Task: estimate the rev-vdW-DF2 result for Al(CH3)Cl adsorbed on Al/Ir-terminated IrAl(110).
Answer: shortest bond from adsorbate Al to surface Ir 2.57 Å, shortest bond from adsorbate Al to surface Al 2.84 Å, shortest bond from adsorbate Cl to surface Al 2.49 Å, Al-C bond length within the adsorbate 1.96 Å, C-H bond length within the adsorbate 1.10 Å and Al-Cl bond length within the adsorbate 2.28 Å